First-principles data

CaGa₂I₆ (R3) by r2SCAN+rVV10 -> shear modulus 6.9 GPa, Young's modulus 17.1 GPa, Poisson ratio 0.24, density 4.37 g/cm³, hydrostatic bulk modulus 10.6 GPa, universal anisotropy index 1.1
K₂MnV₂O₇ (P4̄2₁m) by r2SCAN+U -> shear modulus 16.6 GPa, Young's modulus 43.7 GPa, Poisson ratio 0.31, density 2.81 g/cm³, hydrostatic bulk modulus 36.8 GPa, universal anisotropy index 0.37
CaLa₅Mg₄ (P4/mmm) by DFT (r2SCAN) -> shear modulus 18.8 GPa, Young's modulus 46.7 GPa, Poisson ratio 0.24, density 4.13 g/cm³, hydrostatic bulk modulus 29.7 GPa, universal anisotropy index 2.2
ZrPd₉Bi₂ (P4/mmm) by DFT (r2SCAN) -> shear modulus 41.7 GPa, Young's modulus 114 GPa, Poisson ratio 0.37, density 12.1 g/cm³, hydrostatic bulk modulus 150 GPa, universal anisotropy index 0.25
Ca₂Pd₄InSn (P3̄m1) by DFT (r2SCAN) -> shear modulus 32.4 GPa, Young's modulus 84.1 GPa, Poisson ratio 0.30, density 7.42 g/cm³, hydrostatic bulk modulus 63.9 GPa, universal anisotropy index 0.38
Cs3Re2OCl10 (I4/mmm) by r2SCAN+rVV10 -> shear modulus 8.6 GPa, Young's modulus 22.4 GPa, Poisson ratio 0.29, density 4.02 g/cm³, hydrostatic bulk modulus 18.1 GPa, universal anisotropy index 0.87
Ca₃AgAl₃Ge₂ (P6̄2m) by DFT (r2SCAN) -> shear modulus 52.2 GPa, Young's modulus 123 GPa, Poisson ratio 0.18, density 4.00 g/cm³, hydrostatic bulk modulus 63.6 GPa, universal anisotropy index 0.13
Co3Ge (Fm-3m) by DFT (r2SCAN) -> shear modulus 81.6 GPa, Young's modulus 215 GPa, Poisson ratio 0.32, density 9.18 g/cm³, hydrostatic bulk modulus 199 GPa, universal anisotropy index 1.2
Sc₂AgAl₉ (P4/mmm) by DFT (r2SCAN) -> shear modulus 49.7 GPa, Young's modulus 127 GPa, Poisson ratio 0.27, density 3.61 g/cm³, hydrostatic bulk modulus 93.2 GPa, universal anisotropy index 0.19
KYb(CO₃)₂ (C2/c) by DFT (r2SCAN) -> shear modulus 27.5 GPa, Young's modulus 72.1 GPa, Poisson ratio 0.31, density 4.35 g/cm³, hydrostatic bulk modulus 59.6 GPa, universal anisotropy index 3.6
Ta₅Mo₄Zn (P4/mmm) by DFT (r2SCAN) -> shear modulus 75.7 GPa, Young's modulus 204 GPa, Poisson ratio 0.35, density 13.6 g/cm³, hydrostatic bulk modulus 221 GPa, universal anisotropy index 0.19
Sc₄Bi₂PSe (P2/m) by DFT (r2SCAN) -> shear modulus 46.3 GPa, Young's modulus 116 GPa, Poisson ratio 0.25, density 6.37 g/cm³, hydrostatic bulk modulus 77.2 GPa, universal anisotropy index 0.55
Ba2CaTeO6 (Fm-3m) by DFT (r2SCAN) -> shear modulus 71.5 GPa, Young's modulus 178 GPa, Poisson ratio 0.25, density 6.01 g/cm³, hydrostatic bulk modulus 118 GPa, universal anisotropy index 0.08 [experiment: density = 6.04 g/cm³ (perovskite-type, X-ray density)]
Ti₂NbC (C2/m) by DFT (r2SCAN) -> shear modulus 56.6 GPa, Young's modulus 152 GPa, Poisson ratio 0.34, density 5.83 g/cm³, hydrostatic bulk modulus 156 GPa, universal anisotropy index 3.9
MgNiCu (Imma) by DFT (r2SCAN) -> shear modulus 54.8 GPa, Young's modulus 143 GPa, Poisson ratio 0.30, density 6.06 g/cm³, hydrostatic bulk modulus 121 GPa, universal anisotropy index 0.23
clinobarylite (BaBe₂Si₂O₇) by DFT (r2SCAN) -> shear modulus 70.1 GPa, Young's modulus 168 GPa, Poisson ratio 0.20, density 4.01 g/cm³, hydrostatic bulk modulus 92.7 GPa, universal anisotropy index 0.05 [experiment: BaBe2Si2O7 (barylite): density = 4.027 g/cm³]